1. GaN2Y [No. 156]: rSCAN calculated smallest direct gap 1.561 eV
2. Cd2SSe [No. 115], +2% axial strain in the [001] direction: PET-MAD-S 1.6 (machine-learned potential) mean lattice thermal conductivity at 300 K 9.439 W/(m K), lattice thermal conductivity across the c axis at 300 K 9.202 W/(m K), lattice thermal conductivity along the c axis at 300 K 9.912 W/(m K), mean lattice thermal conductivity at 300 K with a single isotope of each element 9.736 W/(m K)